DFT results

Q: What does rev-vdW-DF2 give for C15 ScAl2 (space group Fd-3m) (remark: not checked against measurements)?
A: The harmonic free energy of formation at 200 °C is -0.473 eV/atom, the harmonic free energy of formation at 300 °C is -0.469 eV/atom and the harmonic free energy of formation at 400 °C is -0.464 eV/atom.